First-principles data

c-indium sesquioxide, nitrogen–molybdenum complex (N_O–Mo_In), charge +1, spin 1/2, on the In site with 6 O at a mean 2.19 Å, about C1 symmetry, nucleus: In with 6 O at 2.12 to 2.27 Å, 3.37 Å from the atom with the most spin | HSE06 hybrid DFT | CQ(¹¹⁵In): 110 MHz | asymmetry parameter η: 0.79 | atomic spin population (Voronoi partitioning): 0.008 electrons | integrated s spin density inside the atomic PAW sphere: 0.007 electrons | p-projected spin magnetization within the atom's PAW sphere: 0.003 electrons